crystal, space group, method, average volume per atom [Å3/atom]
Ni3Cu, Pm-3m, r2SCAN meta-GGA, 11